rev-vdW-DF2//r²SCAN+rVV10 predicts that a neutral Ge atom on Si's site in 2×1-reconstructed clean Si(001) surface at +1.5% biaxial in-plane strain (2.44 nm² cell) (remark: r2SCAN+rVV10 missed its lab check) has a ΔE_seg (L9 → L6), <0 favourable of 0.00 eV.